1. adsorption structure of SiBr$_{4}$ on bare, non-hydroxylated m-ZrO$_{2}$($\bar{1}$11), coverage 0.75 per nm², intact: r²SCAN+rVV10 (remark: at best metastable, as a reacted form is lower in r2SCAN+rVV10) d$_{min}$(Br_ads-Zr_surf) 3.22 Å, largest Br-Si bond length change, adsorbed minus free molecule 0.021 Å